Computed values

With SevenNet-l3i5 (machine-learned potential), we obtain for Pb₆SbSnS₈ (#1) (closely spaced impurity pair) a pair binding energy (negative = bound) of 0.209 eV.
Calculations on Ga₉TeSe₅S₃ (#143) (pair in the far arrangement) with SCAN (remark: doubtful: it includes the strain energy of another functional's geometry) yield a pair binding energy (negative = bound) of -0.009 eV.
Calculations on ordered Hf₄.₅Ti₀.₅N₂ (#2) (middle pair) with DFT-HSE06 (remark: doubtful: it includes the strain energy of another functional's geometry) yield a pair binding energy (negative = bound) of -0.094 eV.
With r2SCAN+rVV10, we obtain for Nb₈FeS₉ (#160) (closely spaced impurity pair) (remark: doubtful: the cells may be in different spin or electronic states, so their differences needn't come from the stated change) a pair binding energy (negative = bound) of -0.774 eV.
Calculations on TiCo₇Al₈ (#139) (closely spaced impurity pair) with DFT-r2SCAN (remark: doubtful: the reference from which the result counts may be unsound) yield a pair binding energy (negative = bound) of 0.354 eV.
With PET-OMat-S (machine-learned potential), we obtain for Zr9Mo3PdRh5 (P-31m) (close pair) a pair binding energy (negative = bound) of 0.001 eV.
Calculations on Ga₂Al₁₀SiAs₅Sb₆ (#8) (closely spaced impurity pair) with MS1 (remark: doubtful: it includes the strain energy of another functional's geometry) yield a pair binding energy (negative = bound) of 0.021 eV.
With r2SCAN+rVV10, we obtain for Fe8Co2Ni5Pt (I-42m) (middle pair) (remark: doubtful: it includes the strain energy of another functional's geometry) a pair binding energy (negative = bound) of -0.088 eV.